[PET-OMat-S (machine-learned potential)] BaCuSb (P63/mmc): energy of formation = -0.69 eV/atom